Simulation summary

hydroxylated monoclinic HfO2 (-111) facet with 2.3 terminal OH and 2.3 μ-OH groups per nm², surface O atom (bonded to 3 Hf, and to Hf of the adsorbate; 1.0 Å below the adsorbate-free surface's top heavy atom) beside the adsorbed product of the step O-H* + O-Hf(OtBu)3* → (O)2Hf(OtBu)2* + tBuOH (earlier: Hf(OtBu)4 binds at O-H and loses OtBu as tBuOH), coverage 0.76 per nm² by r2SCAN+rVV10 (remark: the product may have lower forms) → min. O-Hf bond distance 2.11 Å, maximum O–Hf bond length 2.37 Å, O–Hf bond length to the adsorbate 2.28 Å